DFT results

Al2SbAs [P4mm], sheet, 2 layers / PBE+D3(BJ) / cleavage energy E_cl: 0.5 J/m²
Ga2TeSe [R3m], sheet, 1 layer / PBE+D3(BJ) / cleavage energy E_cl: 0.3 J/m²